Calculated properties

Compound, Symmetry, System, Functional, Remark, Result
Si cluster model Si(SiH3)2F-SiH3 undergoing Si-Si oxidation by aqueous peroxyacetic acid, -, "stepwise oxidation mechanism, 3 additional explicit waters, etchant concentration 1 mol/L", r2SCAN-D4/SMD//B3LYP-D4, "this method missed its lab check; in ωB97M-V/SMD it lies below a neighboring minimum, so is no barrier from that side", Gibbs free energy of the first transition state (Si-O bond formation and 2 H transfers) relative to the separated reactants at 25 °C 35.1 kJ/mol
gaseous WCl5, -, name: tungsten pentachloride, r2SCAN-D4//ωB97X-D3(BJ), not checked against measurements, vertical IP 8.40 eV; adiabatic IE 8.33 eV; vertical first electron affinity 2.87 eV; electron affinity E(optimized neutral) − E(optimized anion) 3.12 eV; anion vertical detachment energy 3.30 eV
clean (100) surface of silicon with p(2×2) ordering of buckled dimers, -, "Ga atom (bonded to 3 C, and to Si of the surface) of intact adsorbed GaMe3, areal coverage of 0.85 per square nanometer", PBEsol ΔSCF on r2SCAN+rVV10 geometries, "not checked against measurements; at best metastable, as a reacted form is lower", ΔEB(Ga 2p3/2) with Ga bonded to 3 C in gas-phase GaMe3 as zero -2.98 eV
Rh(acac)3 → Rh(CH3C(O)CHC(CH2)O)(acac)2 + H (reactant and products adsorbed on Rh(211)), -, acac: acetylacetonate, rev-vdW-DF2, this method missed its lab check, "intrinsic activation energy of the surface step, from the adsorbed reactant 0.41 eV; apparent activation energy relative to the gas-phase reactant -2.41 eV"
"aqueous conversion of [Ni(SO3)(H2O)5] (octahedral, triplet, ligand bound by 1 O) to [Ni(SO3)(H2O)4] (octahedral, triplet, ligand bound by 2 O)", -, "balanced by liquid water; ligand, in any protonation state: sulfite", PBE0-D3(BJ)/SMD//B3LYP-D4 with no outer waters, not checked against measurements, standard free energy change ΔG° at 25 °C 8.4 kJ/mol
Ga-doped wurtzite Al0.67Sc0.33N with Ga on 33.3% of cation sites, -, "zero stress, single Sc16Al16Ga16N48 SQS, homogeneous polarization switching via the nonpolar h-BN-like phase", HSE06 on r2SCAN+rVV10 geometries, not checked against measurements, polarization reversal barrier 153.6 meV per formula unit
amorphous form of InGaZnO4, -, "Ga atom (bonded to 4 O; 2.65 Å from the defect) at an O vacancy (charge 0; the missing O was bonded to 1 In, 1 Ga and 1 Zn; nearest metals Zn at 1.7 Å, Ga at 1.7 Å, In at 2.5 Å, Ga at 2.6 Å and In at 2.9 Å)", LAK on r2SCAN geometries, such values missed their lab check; a learned potential made the glass; includes a lasting rearrangement of the glass, ⁷¹Ga NMR quadrupolar coupling parameter C_Q 19.1 MHz
Ag + Ir system (two neutral atoms in free space), -, "head-on approach along the lowest potential curve found, at the stated c.m. energy", scalar-relativistic Hartree-Fock, "not checked against measurements; lacks spin-orbit coupling, which matters here", r_min at 1 eV 2.224 Å; r_min at 3 eV 2.051 Å; r_min at 10 eV 1.798 Å; r_min at 30 eV 1.522 Å; r_min at 100 eV 1.226 Å
the gas-phase dissociative electron attachment e⁻ + IrCl(NH2) → IrCl + NH2⁻, -, -, B2GP-PLYP-D3(BJ)//ωB97X-D3(BJ), not checked against measurements; a ground state's spin is unsure; spin-contaminated, 0 K thermochemical threshold energy 2.77 eV
3C-silicon carbide, "F-43m, no. 216", "W substituting for Si, energetically preferred configuration in each charge state", r2SCAN, not checked against measurements, "Ω_rel for q = +2 with EF at the valence-band maximum 5.8 Å3; relaxation volume of the defect with charge +2, electron chemical potential at the CBM 4.9 Å3; rate of change of the formation energy with equibiaxial tensile strain in (001), charge +2, Fermi level at the top of the valence band -111 meV/%; linear coefficient of E_f(ε) for uniaxial stress in the [110] direction, ε > 0 in tension, charge state +2, εF at the VBM -59 meV/%"
amorphous Si4O5N2 network, -, "reaction Si-N + H2O → Si-OH + H-N of one molecule with one Si-N bond, at one 1.84 Å bond picked for a low transition state and for a low product, with the attacked Si bonded to 3 O and 1 N, and the leaving N to 3 Si at angles of 110° and 142° to the bond", r2SCAN+rVV10, not checked against measurements; a learned potential made the glass, E(pre-reaction complex) − E(empty glass) − E(free molecule) -0.25 eV
"a-HfO2 surface, no adsorbates", -, "etch step SOCl2(g) → Cl (on 1 Hf) + SOCl (on 1 Hf and 1 O) (SOCl2 breaking its S-Cl bond), 1.19 nm² supercell", r2SCAN+rVV10, not checked against measurements; one patch of a glass that a learned potential made, intrinsic barrier from the adsorbed state 0.32 eV; energy of the transition state relative to the isolated reactants -1.08 eV; activation energy of the reverse reaction 1.80 eV
W at the Σ11 (113)[1-10] STGB of Ir (fcc), -, "Ir-site substitution, solute areal density 2.72 nm⁻²", LAK + Landauer transport, the same calculation in r2SCAN missed its lab check on pure metals' clean boundaries; may not be converged, ΔRA relative to the clean boundary 0.141 fΩ m²; RA product 0.440 fΩ m²; mean electron reflectance 46.9 %; Landauer conductance per unit cross-sectional area 1.065 ×10¹⁵ S/m²
the reaction CH3NC(CH2)NCH3* → CH3NC(CH2)NCH2* + H* on Si-terminated MnP-type RhSi(011) (axes b < a < c), -, -, optB88-vdW//rev-vdW-DF2, not checked against measurements, energy of reaction with all species adsorbed separately 0.52 eV
aqueous cleavage of the Si-O bond of Si(OH)2(O⁻)-OSiH3 (a cluster model of SiO2 in an alkali) by HF, -, "with 3 extra explicit water molecules and 1 M etchant, via an associative route", ωB97M-V/SMD//B3LYP-D4, this method missed its lab check, "effective activation Gibbs energy at 25 °C (maximum rise above the lowest preceding minimum, reactants included) 43.7 kJ/mol; log10 of the reaction rate per bond in 1/s from the Eyring equation at 25 °C with 1 M etchant 5.1"
monoclinic HfO2(010) slab contacted on both sides by TiN(001), -, O atom (bonded to 3 Hf at 1.99 to 2.15 Å; 2.6 Å from the defect's centre; 4.1 Å into the monoclinic HfO2(010) from the electrode's outer plane) at interstitial N (2.1 Å into the monoclinic HfO2(010) from the electrode's outer plane) in a stack, PBEsol ΔSCF on r2SCAN geometries, "atoms' shifts narrowly missed their lab check; one small model of the interface; the stack has a lower, rebuilt form; includes a wider rearrangement of the stack; atoms move off their sites", "XPS binding-energy shift of O 1s from the same atom's defect-free value -0.93 eV; initial-state part of the defect-induced O 1s BE shift (same atom, with vs. without the defect) -1.25 eV; core-hole screening contribution to the O 1s shift with respect to the same atom in the absence of the defect 0.32 eV"
otherwise H-covered Si(001)-2×1, -, "reaction SbH3(g) → SbH2* + H* (dissociative adsorption) at the two atoms of one dimer (bare Ge and bare Ge), 2.36 nm² cell", transition-state theory on r2SCAN+rVV10, this method missed its lab check on barriers, log10 of the rate in s⁻¹ per unoccupied site for gas-phase reactant at 1 Torr crossing the barrier at 400 °C 3.7; log10 of the rate in s⁻¹ per unoccupied site for gas-phase reactant at 1 Torr crossing the barrier at 600 °C 3.4; log10 of the rate in s⁻¹ per unoccupied site for gas-phase reactant at 1 Torr crossing the barrier at 800 °C 3.2; log10 of the rate in s⁻¹ per unoccupied site for gas-phase reactant at 1 Torr crossing the barrier at 1000 °C 3.1; log10(k/s⁻¹) from the adsorbed state at 400 °C 8.9; log10(k/s⁻¹) from the adsorbed state at 600 °C 9.6
gaseous CF2ClCF2Cl, -, "name: 1,2-dichlorotetrafluoroethane", ωB97M-V//ωB97X-D3(BJ), DFT may falsely share the charge between the ion's pieces, change in the cation's energy on relaxing from the neutral's geometry (the cation is much stretched) -0.90 eV
alpha-quartz SiO2, P3221, interstitial Pd, DD-RSH-CAM, a lower state may be missing; less sure for a partly filled d or f shell; a charge may not be stable; the host's gap may be too wide; this method missed its lab check, (0/-) charge transition level above the VBM 9.32 eV; (0/-) charge transition level below the CBM 1.60 eV; (-/2-) charge transition level above the VBM 9.48 eV; (-/2-) charge transition level below the CBM 1.44 eV
atomic Cl adsorbed on Si/Ti-terminated C54-TiSi2(131) (axes a < b < c), -, -, RPBE//rev-vdW-DF2, the same calculation in rev-vdW-DF2 missed its lab check, ΔE_ads (negative for stable adsorption) -3.87 eV; formation energy relative to HCl(g) and H2(g) -1.67 eV
amorphous In-Ga-Zn-O (In:Ga:Zn = 2:2:1), -, "O atom (bonded to 3 In at 2.06 to 2.14 Å), pristine structure from quench run 1", HSE06 on r2SCAN geometries, such values missed their lab check; a learned potential made the glass, ¹⁷O QCC (C_Q) 5.42 MHz
Hf0.5Zr0.5O2:In (18.8 cat%) in the monoclinic P21/c phase with compensating V_O on 4.69% of sites, -, "zero external stress, random alloy modelled by one Hf13Zr13In6O61 SQS", LDA, -, "mean strain-clamped static permittivity, electronic plus ionic 17.1; lowest eigenvalue of the clamped static dielectric tensor 14.8; ε2^S (static, ε1^S ≤ ε2^S ≤ ε3^S, principal values) 17.7; largest principal static dielectric constant at fixed strain 19.0"
gaseous CF3CICF3, -, -, ωB97M-V//ωB97X-D3(BJ), not checked against measurements, adiabatic IE 9.28 eV
a free-standing (-201) film of 2 cation layers cut from β (C2/m) Ga2O3, -, "indexed on a 12.2 × 3.0 × 5.8 Å cell, bare", one-shot HSE06 on r2SCAN+rVV10 orbitals and geometries, "not checked against measurements; the film left that phase as it relaxed, and what it became depends on the search; the k-mesh can miss a band edge", "depth of the valence band maximum below the higher of the two surface vacuum levels 9.15 eV; ionization potential (IP) at the face with the lower vacuum level 7.88 eV; EA (higher-vacuum-level surface) 5.31 eV; electron affinity (E_vac − EC), lower-E_vac surface 4.05 eV; calculated band gap (counting any surface states) 3.83 eV"
alpha-alumina, -, "Fe substituting for Al, spin state with total moment 4 μB for defect charge +1 and 5 μB for defect charge 0, metastable form of the defect at charge +1", DD-r2SCAN, such values missed their lab check, free-to-bound emission linewidth at 0 K (electron capture in charge state +1) 0.80 eV
"fragmentation of cyclo[C(CH2CH3)(SiI2)CHCHCHCH] into EtCp and SiI2 (all species adsorbed) on the (100) plane of delta-phase Ni2Si (Ni termination, axes ordered b < a < c)", -, -, r2SCAN+rVV10//rev-vdW-DF2, not checked against measurements; a bond is so stretched that an adsorbate may be little more than its pieces, energy of reaction with all species adsorbed separately -0.59 eV
amorphous ternary oxide containing indium and zinc in a mole ratio of 1 to 3, -, "O atom (neighbours Zn at 1.95 Å (which has 4 O), Zn at 2.13 Å (4 O), In at 2.18 Å (5 O), In at 2.30 Å (6 O); 2.21 Å from the defect) at an O vacancy (charge +2; the missing O was bonded to 1 In and 4 Zn; nearest metals Zn at 2.0 Å, Zn at 2.0 Å, In at 2.3 Å, Zn at 2.8 Å and Zn at 2.9 Å), convolved with a 1 eV broadening function, energies calibrated on the observed peak of ZnO", LAK with a full core hole on r2SCAN geometries, such values missed their lab check; a learned potential made the glass, "E_onset (O K-edge, σ = 0.25 Mb) 531.59 eV; center of mass of the O K-edge XAS spectrum between 528 and 548 eV 538.16 eV; oxygen K-edge absorption peak energy (1st of 3 peaks) 533.7 eV; O K-edge absorption peak energy (2nd of 3 peaks) 535.8 eV; oxygen K-edge NEXAFS peak position (3rd peak out of 3) 546.5 eV"
reaction Al(C2H5)(EtCp)* → Al(C2H5)* + (EtCp)* on Al/Ir-terminated IrAl(110), -, -, r2SCAN+rVV10//rev-vdW-DF2, the same calculation in rev-vdW-DF2 missed its lab check, "intrinsic activation energy of the surface step, from the adsorbed reactant 0.48 eV"
single Pb atom on suspended single-layer 1H-TaS2 with one V_S in the top face, -, "relaxed adsorption geometry, approach from above, periodic sheet of 47 atoms", rev-vdW-DF2, -, φ on the metal-atom side 5.63 eV
RuO3* → RuO2* + O* on Ru(0001) already carrying 5.9 × 10¹⁴ I adatoms/cm², -, supercell area of 1.02 nm², harmonic transition-state theory on rev-vdW-DF2, this method missed its lab check on clean surfaces' barriers; the saddle has no imaginary mode on a rigid slab; any barrier to entering the layer is left out, "log10 of the reactive sticking coefficient at 300 °C, neglecting site blocking by the layer 0.0"
pristine GaAs(110) after adsorption of 4.4 HF/nm², -, "removal of one surface atom as GaF3(g), 1.35 nm² supercell", r2SCAN+rVV10, not checked against measurements; an upper bound, "energy of removal at the most favourable site found, using surface ligands where any are needed 3.68 eV"
a vacancy of S in free-standing monolayer WS2 (2H) under 2% biaxial tension, -, -, HSE06, -, favored charge state with the Fermi energy at the gap centre 0.00 e; maximum stable defect charge q_max 0.00 e; minimum stable defect charge q_min -1 e